Simulation summary

MgVRh₂ [Fm3̄m]
functional: r2SCAN-L
calculated band gap: 0.00 eV